First-principles data

Task: estimate the HSE06 ΔSCF on r2SCAN+rVV10 geometries result for an O atom (in a molecule with no bond to the surface; bonded to H and C; accepting 2 H bonds from O, donating an H bond to O) of intact adsorbed EtOH on α-cristobalite SiO2 (101) with silanol number αOH = 4.9 nm⁻² (single silanols) (areal coverage of 0.61 per square nanometer) (remark: its lab check passed, but had no case like this).
Answer: EB(O 1s) (adsorbate-free surface E_vac = 0, calibrated to one experimental line) 538.92 eV and O 1s BE shift from the substrate signal 0.97 eV

Task: estimate the PBEsol ΔSCF on r2SCAN+rVV10 geometries result for an O atom (in C2H3O2; bonded to C, and to Hf of the surface; one of 2 alike) of reacted acetic acid (split into C2H3O2 (on Hf) and H (on O)) on hydroxylated m-HfO2(-111) with terminal and bridging OH coverages of 2.3 and 2.3 nm⁻² (areal coverage of 0.76 per square nanometer) (remark: its lab check passed, but had no case like this; other products may be lower).
Answer: EB(O 1s) (adsorbate-free surface E_vac = 0, calibrated to one experimental line) 537.24 eV and O 1s BE shift from the substrate signal 1.90 eV

Q: What does r2SCAN ΔSCF on r2SCAN+rVV10 geometries give for an O atom (bonded to H and C; accepting an H bond from O, donating an H bond to O) of intact adsorbed tBuCOOH on amorphous Al2O3 with 7.2 OH groups/nm² (areal coverage of 0.90 per square nanometer) (remark: one small patch, and a learned potential made the glass; the surface is metastable, as it has a lower form)?
A: The EB(O 1s) (adsorbate-free surface E_vac = 0, calibrated to one experimental line) is 539.14 eV, the O 1s BE shift from the substrate signal is 3.11 eV, the initial-state contribution to the O 1s core-level shift relative to the substrate peak is 2.63 eV and the final-state contribution to the O 1s core-level shift relative to the substrate peak is 0.48 eV.

Task: estimate the PBEsol ΔSCF on r2SCAN+rVV10 geometries result for a surface O atom (bonded to Ga, and to Mo of the adsorbate; 0.5 Å below the adsorbate-free surface's top heavy atom; one of 2 alike) beside the adsorbed product of the step O-H* + O-MoO2Cl* → (O)2MoO2* + HCl (earlier: MoO2Cl2 binds at O-H and loses Cl as HCl) on amorphous InGaZnO4 with 6.9 OH groups/nm² (areal coverage of 0.86 per square nanometer) (remark: its lab check passed, but had no case like this; one small patch, and a learned potential made the glass; the surface is metastable, as it has a lower form; the product may have lower forms).
Answer: EB(O 1s) (adsorbate-free surface E_vac = 0, calibrated to one experimental line) 535.84 eV and O 1s BE shift from the substrate signal 1.19 eV

Q: What does r2SCAN ΔSCF give for an O atom (bonded to 3 Al at 1.75 to 1.97 Å; 5.5 Å into the amorphous Al2O3 from the electrode's outer plane) in a stack of amorphous Al2O3 layer between (001)-oriented TiN electrodes with an additional 5.2 oxygen atoms per square nanometre (remark: atoms' shifts narrowly missed their lab check; one small model of the interface; the stack has a lower, rebuilt form; the oxide's binding energies are probably too high)?
A: The O 1s core-level binding energy referenced to EF and calibrated against one experimental peak is 531.55 eV.

Task: estimate the r2SCAN ΔSCF on r2SCAN+rVV10 geometries result for an O atom (bonded to Mo, and to 3 Mo of the surface) of intact adsorbed MoO2Cl2 on Mo(110) (clean surface) (areal coverage of 0.89 per square nanometer) (remark: its lab check passed, but had no case like this; partly dissociated, with a bond stretched by over 18%; at best metastable, as a reacted form is lower).
Answer: O 1s core-level binding energy relative to EF (calibrated against one experimental peak) 530.78 eV

Q: What does HSE06 ΔSCF on r2SCAN+rVV10 geometries give for a surface O atom (bonded to 2 Zr; level with the surface's top heavy atom; one of 3 alike) of pristine monoclinic ZrO2(-111) (remark: its lab check passed, but had no case like this)?
A: The oxygen 1s ionisation energy referred to the vacuum level and calibrated against one measured line is 534.17 eV and the O 1s BE shift from the substrate signal is -1.01 eV.

Q: What does r2SCAN ΔSCF on r2SCAN+rVV10 geometries give for an O atom (bonded to 2 Al and Ni of the surface; one of 3 alike) of reacted O3 (split into 3 × O (on Al and Ni)) on clean (110)-oriented NiAl surface (areal coverage of 1.08 per square nanometer) (remark: its lab check passed, but had no case like this; other products may be lower)?
A: The O 1s core-level binding energy relative to EF (calibrated against one experimental peak) is 529.57 eV.

Task: estimate the HSE06 ΔSCF on r2SCAN+rVV10 geometries result for an O atom (in C5MoO5; bonded to C; one of 5 alike) of reacted Mo(CO)6 (split into C5MoO5 (on Ge) and CO (on Ge)) on Ge(100)-p(2×2) (clean, buckled dimers) (areal coverage of 0.78 per square nanometer) (remark: its lab check passed, but had no case like this; other products may be lower; less sure, as electrons probably drifted into a level that the hole pulls down).
Answer: EB(O 1s) (adsorbate-free surface E_vac = 0, calibrated to one experimental line) 537.86 eV

Task: estimate the r2SCAN ΔSCF on HSE06 geometries result for the mean line of the regular O atoms inside the amorphous SiO2 in a stack of nitrided SiO2 on (001) silicon (remark: one small model of the interface).
Answer: binding energy of the oxygen 1s core level with respect to the top of the silicon valence band, calibrated on one measured line 532.53 eV

Task: estimate the PBEsol ΔSCF on r2SCAN+rVV10 geometries result for an O atom (bonded to 2 H, and to Ru of the surface) of intact adsorbed H2O on clean (110)-oriented RuAl surface (areal coverage of 1.00 per square nanometer) (remark: its lab check passed, but had no case like this).
Answer: O 1s core-level binding energy relative to EF (calibrated against one experimental peak) 533.46 eV

Q: What does r2SCAN ΔSCF on r2SCAN+rVV10 geometries give for an O atom (in C5O5W; bonded to C; one of 3 alike) of reacted W(CO)6 (split into C5O5W (on Co) and CO (on Co)) on Co(0001) (clean surface) (areal coverage of 1.19 per square nanometer) (remark: its lab check passed, but had no case like this; other products may be lower)?
A: The O 1s core-level binding energy relative to EF (calibrated against one experimental peak) is 532.16 eV.